Simulation summary

Ba$_{2}$GeS$_{4}$ (space group #11) / r2SCAN+rVV10 and r2SCAN / frequency ω of the strongest infrared-active mode: 381 cm⁻¹ / highest infrared intensity among the vibrational modes: 402 km/mol / total integrated IR intensity: 2043 km/mol / largest ω$_{LO}$ among the polar modes: 426 cm⁻¹